{"formula": "In₃Ga₃As₅Sb", "sg": "Pmm2", "case": "substitutional Zn on the In site (next to 4 As), substitution level 1/6", "xc": "r2SCAN+rVV10", "remark": "doubtful", "ΔE_sub [eV]": 0.48}
{"formula": "ordered Ta₀.₅Nb₀.₅P", "sg": "C2", "case": "substitutional Hf on the Ta site (site 2 of 2), substitution level 1/9", "xc": "WC", "remark": "doubtful: it includes the strain energy of another functional's geometry", "ΔE_sub [eV]": -0.34}
{"formula": "In₂BAs₃", "sg": "P3m1", "case": "substitutional Ga on the In site (site 4 of 4), substitution level 1/16", "xc": "PBEsol", "ΔE_sub [eV]": -0.52}
{"formula": "ZrTa₂SiC₄", "sg": "P3m1", "case": "substitutional Y on the Zr site, substitution level 1/4", "xc": "MACE-MPA-0 (machine-learned potential)", "ΔE_sub [eV]": 0.72}
{"formula": "Y₃SbO₇", "sg": "Cmcm", "case": "substitutional Bi on the Sb site, substitution level 1/4", "xc": "PBEsol", "ΔE_sub [eV]": 2.61}
{"formula": "NbMo₃Se₆Te₂", "sg": "P1", "case": "substitutional P on the Se site (site 1 of 6), substitution level 1/12", "xc": "r2SCAN+D3(BJ)", "ΔE_sub [eV]": 1.17}
{"formula": "SrAu₂Ge₂", "sg": "Cmme", "case": "substitutional Al on the Ge site (4-fold site), substitution level 1/12", "xc": "PBEsol", "ΔE_sub [eV]": -0.41}
{"formula": "MnAlF₅", "sg": "Cmcm", "case": "substitutional Li on the Mn site, substitution level 1/6", "xc": "PBEsol", "ΔE_sub [eV]": -1.69}
{"formula": "CsLa₂CuSe₄", "sg": "Cmcm", "case": "substitutional Sb on the Se site (next to 1 Cu), substitution level 1/16", "xc": "PBEsol", "ΔE_sub [eV]": 2.99}
{"formula": "Cs₂Rb₂HgBi₂", "sg": "R-3m", "case": "substitutional Sn on the Bi site, substitution level 1/8", "xc": "PBEsol", "ΔE_sub [eV]": 1.03}
{"formula": "Ga6AlP6As", "sg": "R3m", "case": "Si substituting for Ga (site 3 of 6), 1 in 18", "xc": "SevenNet-0 (machine-learned potential)", "ΔE_sub [eV]": 0.56}
{"formula": "ZrPS", "sg": "C2/m", "case": "substitutional Se on the S site, substitution level 1/10", "xc": "rMS-RPBEl", "remark": "doubtful: it includes the strain energy of another functional's geometry", "ΔE_sub [eV]": 0.48}
{"formula": "In₈PAs₆Sb", "sg": "Fmm2", "case": "substitutional Al on the In site (next to 2 As, 1 P and 1 Sb), substitution level 1/16", "xc": "r2SCAN+SOC", "remark": "doubtful: it includes the strain energy of another functional's geometry", "ΔE_sub [eV]": -0.38}
{"formula": "Ba2In2O5", "sg": "Ima2", "case": "Cd substituting for In (6-fold site), 1 in 8", "xc": "PBEsol", "ΔE_sub [eV]": 2.46}
{"formula": "tungsten diarsenide", "sg": "C2/m", "case": "substitutional Sc on the W site, substitution level 1/12", "xc": "PET-OMat-S (machine-learned potential)", "ΔE_sub [eV]": -1.91}
{"formula": "WC-type niobium mononitride", "case": "substitutional Sn on the Nb site, substitution level 1/18", "xc": "vdW-DF2", "ΔE_sub [eV]": 5.34}
{"formula": "mercuric sulfide", "sg": "P4₂/mnm", "case": "substitutional In on the Hg site, substitution level 1/16", "xc": "r2SCAN+rVV10+SOC", "remark": "doubtful", "ΔE_sub [eV]": -0.79}
{"formula": "Ge₆S₃SeTe₂", "sg": "P1", "case": "substitutional Bi on the Te site (site 1 of 2), substitution level 1/4", "xc": "r2SCAN", "remark": "doubtful: it includes the strain energy of another functional's geometry", "ΔE_sub [eV]": 0.87}
{"formula": "ordered Ge₀.₃₇₅Si₀.₆₂₅", "sg": "I-42m", "case": "substitutional As on the Ge site (site 1 of 2), substitution level 1/24", "xc": "optB88-vdW", "remark": "doubtful: it includes the strain energy of another functional's geometry", "ΔE_sub [eV]": 0.56}
{"formula": "ordered In₀.₅Ga₀.₅N", "sg": "Pc", "case": "substitutional As on the N site (site 3 of 4), substitution level 1/16", "xc": "HSE06", "remark": "doubtful: the cell isn't fully relaxed", "ΔE_sub [eV]": 1.49}
{"formula": "Mg₂FeCo₃", "sg": "R-3m", "case": "substitutional Zn on the Co site, substitution level 1/12", "xc": "MACE-MPA-0 (machine-learned potential)", "ΔE_sub [eV]": -0.21}
{"formula": "In₅Al₂P₇", "sg": "P1", "case": "substitutional Ga on the In site (site 3 of 5), substitution level 1/10", "xc": "MACE-MPA-0 (machine-learned potential)", "ΔE_sub [eV]": -0.36}
{"formula": "Ta₄AlSi", "sg": "I422", "case": "substitutional W on the Ta site, substitution level 1/16", "xc": "BEEF-vdW", "remark": "doubtful: it includes the strain energy of another functional's geometry", "ΔE_sub [eV]": 0.61}
{"formula": "NbMoSi₂C₄", "sg": "P3m1", "case": "substitutional Sb on the Si site (site 1 of 2), substitution level 1/8", "xc": "r2SCAN+SOC", "ΔE_sub [eV]": 2.82}